DFT results

Task: estimate the hybrid DFT (HSE06) result for Ti3CuRh2 (space group P4/mmm).
Answer: density of electronic states g(E) within roughly 0.4 eV on either side of the Fermi level 0.679 states/eV per atom

Q: What does DFT-PBEsol give for Al4SiC4 (space group P63mc)?
A: The lowest ω$_{opt}$(Γ) (< 0 if imaginary) is 80.57 1/cm.

Task: estimate the hybrid DFT (HSE06) result for CaZn$_2$In intermetallic (space group P4/mmm, no. 123).
Answer: calculated E$_{gap}$ 0.00 eV

Q: What does DFT (LDA) give for KRbAsOF$_5$ (space group Imm2, no. 44)?
A: The mixing energy relative to Rb$_2$AsOF$_5$ and K$_2$AsOF$_5$ in the I4mm structure is 4.978 meV atom⁻¹.